Computed values

Nb3W2Mo4 in P-3m1, trigonal | DFT (PBEsol) | B0: 259 GPa